DFT results

With r2SCAN, we obtain for orthorhombic CaPd3O6 [Cmmm] a magnetic moment of 0.00 μ_B/atom. Calculations on MgBeTi2V2O8 [P21] with r2SCAN+U yield a magnetic moment of 0.00 μ_B/atom.